Computed values

Calculations on YCoSi2 (space group Cmcm) with TASK (remark: not checked against measurements) yield a product ρλ of resistivity and mean free path (constant mean free path, along a) of 11.2 ×10⁻¹⁶ Ω m², a product ρλ of resistivity and mean free path (constant mean free path, along b) of 32.3 ×10⁻¹⁶ Ω m², a product ρλ of resistivity and mean free path (constant mean free path, along c) of 8.66 ×10⁻¹⁶ Ω m² and a product ρλ of resistivity and mean free path (constant mean free path, averaged over directions) of 12.7 ×10⁻¹⁶ Ω m².

Calculations on Ag2Ca (space group Imma, #74) with RPBE (remark: not checked against measurements) yield a product ρλ of resistivity and mean free path (constant mean free path, along a) of 12.6 ×10⁻¹⁶ Ω m², a product ρλ of resistivity and mean free path (constant mean free path, along b) of 20.3 ×10⁻¹⁶ Ω m², a product ρλ of resistivity and mean free path (constant mean free path, along c) of 16.0 ×10⁻¹⁶ Ω m² and a product ρλ of resistivity and mean free path (constant mean free path, averaged over directions) of 15.7 ×10⁻¹⁶ Ω m².

With HSE06, we obtain for Pd3Ta4Te16 (space group C2/m, #12) (r2SCAN-relaxed structure, b < c < a) (remark: without dispersion, so weakly bound layers or chains may lie too far apart) a product ρλ of resistivity and mean free path (constant mean free path, from the conductivity's mean over directions) of 50.4 ×10⁻¹⁶ Ω m².